{"compound": "(0001) surface of β-Si₃N₄ bearing 6.0 NH₂ and 6.0 NH per square nanometer", "system": "band of the symmetric N-H stretch of weakly hydrogen-bonded NH2 bonded to Si (2 modes per cell) at the reacting site after the step N-H* + Hf(MeCp)2Me(OMe) → N-Hf(MeCp)2(OMe)* + CH4, cell area 1.5 nm²", "method": "r2SCAN+rVV10", "remark": "such values missed their lab check in r2SCAN+rVV10; the product may have lower forms", "position of the band's lowest-lying mode in the harmonic approximation [1/cm]": 3466, "upper end of the band's harmonic frequency range [1/cm]": 3496, "ν̃_harm (E ⊥ surface) [1/cm]": 3481, "ω_harm (E ∥ surface) [1/cm]": 3489}
{"compound": "low-density a-InGaZnO₄ model with ρ = 5.24 g·cm⁻³", "system": "O atom (bonded to 3 In and 1 Ga at 1.85 to 2.64 Å), quenched, defect-free, sample ID 4", "method": "r2SCAN meta-GGA", "remark": "such values missed their lab check; a learned potential made the glass; the sign means little, as η is near 1", "¹⁷O quadrupolar coupling constant C_Q [MHz]": 2.96, "η (EFG)": 0.91}